DFT results

Task: estimate the r2SCAN+rVV10 result for a 3-atom Zn nanocluster on a single-layer 1T-HfS2 nanosheet (most stable 3D or vertical isomer).
Answer: minimum intra-cluster Zn-Zn bond length 2.39 angstrom, closest contact with a surface S atom 2.43 angstrom, net atomic charge summed over the cluster, Bader method 0.88 e, μ_spin(cluster), Hirshfeld 0.5 Bohr magnetons and cluster–support adhesion energy, E_adh (gas-phase cluster fixed in the adsorbed geometry as reference, positive for binding) 1.36 eV

Task: estimate the ωB97M-V/SMD//B3LYP-D4 result for the first transition state in the aqueous cleavage of the Zn-O bond of Zn(OH)(H2O)2-OZn(OH)(H2O)2 (a cluster model of an oxide of In, Ga, Zn or Sn, such as IGZO or ITO) by H3PO4 (3 further explicit waters, etchant at 1 mol/L, a path on which the metal first binds the new group; at this point: Zn-O forms).
Answer: forming-bond Zn–O Wiberg index 0.04

Task: estimate the DD-RSH-CAM result for Au_Al in Y3Al5O12 garnet (substitutional on Wyckoff letter d (multiplicity 24), surrounded by 4 oxygen atoms averaging 1.77 Å away) (remark: this charge state isn't settled).
Answer: minimum Au–O interatomic distance in charge state -1 1.97 angstrom, displacement of Au from the lattice site in charge state -1 0.56 angstrom, minimum Au–O interatomic distance in charge state -2 1.99 angstrom and displacement of Au from the lattice site in charge state -2 0.58 angstrom

Task: estimate the r2SCAN+rVV10 result for the band of the O-H stretch of OH bonded to two Hf and Mo (one mode per cell) at the reacting site after the step O-H* + MoO2Cl2 → O-MoO2Cl* + HCl on hydroxylated (001) face of monoclinic-phase HfO2 with bridge-bonded OH at an areal density of 7.6 nm⁻² (simulation cell of 1.1 nm²) (remark: such values missed their lab check in r2SCAN+rVV10; the product may have lower forms).
Answer: harmonic frequency 3743 1/cm, anharmonic frequency (Morse estimate) 3554 1/cm and ω_harm (D in place of H) 2725 1/cm

Task: estimate the r2SCAN ΔSCF on r2SCAN+rVV10 geometries result for a surface Si atom (bonded to 4 O, and to 2 N of the adsorbate; 1.2 Å below the adsorbate-free surface's top heavy atom) beside intact adsorbed Ta(NMe2)5 on dried non-crystalline SiO2 with strained, surface-exposed Si and free OH at an areal density of 1.4 nm⁻² (coverage 0.69 × 10¹⁴ cm⁻²) (remark: its lab check passed, but had no case like this; one small patch, and a learned potential made the glass; the surface is metastable, as it has a lower form; at best metastable, as a reacted form is lower).
Answer: Si 2p3/2 core-level binding energy (CLBE, from the surface's pre-adsorption vacuum level, aligned to one measured peak) 108.62 eV, Si 2p3/2 CLS relative to the substrate component -0.19 eV, Si 2p3/2 XPS shift due to initial-state effects, measured from the substrate's own peak 0.60 eV and screening component of the substrate-referenced silicon 2p3/2 binding-energy shift -0.79 eV

Task: estimate the r2SCAN+rVV10//rev-vdW-DF2 result for Si2Cl6 adsorbed on Ni/Si-terminated NiSi(111) precovered with 1.9 Me-amd per nm² (1.54 nm² cell, Me-amd: N,N'-dimethylacetamidinate) (remark: the same calculation in rev-vdW-DF2 missed its lab check on clean surfaces; the search may have missed a lower arrangement of the layer; the clean surface's cell may differ in width).
Answer: change in adsorption energy relative to the clean surface (positive = weaker binding) -0.14 eV

Task: estimate the PBEsol result for randomly distributed substitutional Cu on Si sites in NiSi2 [Fm-3m] (12.1 defects per 100 lattice sites, i.e. 18% of the Si sublattice).
Answer: shortest Cu–Cu distance 2.60 angstrom, minimum Cu–Ni nearest-neighbor distance 2.32 angstrom, minimum Cu–Si nearest-neighbor distance 2.46 angstrom, shortest Ni–Ni distance 3.54 angstrom, minimum Ni–Si nearest-neighbor distance 2.21 angstrom and shortest Si–Si distance 2.57 angstrom

Task: estimate the HSE06 + a hydrogenic model with r2SCAN's band mass result for Ir_Zn in ordered inverse spinel Zn2SnO4 [P4_122] (substitutional site 4a, coordination number 6 with O ligands, mean bond length at the site 2.13 Å) (remark: spin-orbit coupling matters here, and is left out; less sure for a partly filled d or f shell; the host's gap may be too narrow).
Answer: (+/0) donor level above the valence band 3.28 eV and (+/0) donor level below the conduction band 0.03 eV